Crystal; Space group; System; Theory; Remark; Result
MoSi2; I4/mmm; substitutional Rh impurity at the Mo site (Rh(Mo)); DFT-PBEsol; not checked against measurements; "defect formation energy relative to the lowest-energy Rh site at the Mo-rich limit where a native defect becomes spontaneous 2.14 eV; defect formation energy relative to the lowest-energy Rh site at the Si-rich limit where a native defect becomes spontaneous 0.00 eV; ΔEf relative to the most stable Rh site (midpoint chemical potentials) 0.00 eV"
AlNi; Pm-3m; substitutional Rh impurity at the Ni site (Rh(Ni)); DFT-PBEsol; not checked against measurements; "defect formation energy relative to the lowest-energy Rh site at the Ni-rich limit where a native defect becomes spontaneous 0.00 eV; defect formation energy relative to the lowest-energy Rh site at the Al-rich limit where a native defect becomes spontaneous 0.00 eV; ΔEf relative to the most stable Rh site (midpoint chemical potentials) 0.00 eV"
CoSi2; Fm-3m; substitutional Rh impurity at the Co site (Rh(Co)); RPBE; not checked against measurements; "defect formation energy relative to the lowest-energy Rh site at the Co-rich limit where a native defect becomes spontaneous 0.00 eV; defect formation energy relative to the lowest-energy Rh site at the Si-rich limit where a native defect becomes spontaneous 0.00 eV; ΔEf relative to the most stable Rh site (midpoint chemical potentials) 0.00 eV"